Calculated properties

[PET-OMat-S (machine-learned potential)] W2Mo2STe7 [P3m1], neutral Te vacancy (site 6 of 7), 36-atom cell, from the pure elements (remark: doubtful: it includes the strain energy of another functional's geometry): defect formation energy = 2.01 eV
[r²SCAN+rVV10] Ta2Cr [No. 139], chromium-site titanium, 1 of 9 replaced: substitution energy = 0.34 eV
[HISS] W7Mo5 [No. 65]: D(E) averaged from about 0.4 eV below to about 0.4 eV above EF = 0.344 states/eV per atom
[r²SCAN] Ba4Ti4P7N [No. 121]: average volume per atom = 24.3 Å³ per atom
[HSE] MoSi2-type Au2Al [I4/mmm], Cr substituting for Al, 1 in 9: D(E) averaged from about 0.4 eV below to about 0.4 eV above EF = 0.222 states/eV per atom, spin polarisation near the Fermi level = 5.45 %, M_tot per cell = 3.721 μB, maximum local spin moment = 3.807 μB
[GGA-PBEsol] MgCd6SeTe6 [No. 160]: G_Hill = 14.12 GPa, polycrystalline Young's modulus (Hill) = 38.05 GPa, C11 = 64.64 GPa, C12 = 32.29 GPa
[PET-OMat-S (machine-learned potential)] Cu3O2F2 [No. 14]: average volume per atom = 11.8 Å³ per atom
[HSE] Ca3Mg5C16 [No. 69]: calculated band gap Eg = 3.26 eV